At the DFT (r2SCAN) level, Si: the Si(001) surface with 2 O and 4 H added, and 2 Si removed, structure a33fc3 shows an E_rel (start = 0) of -0.57 eV.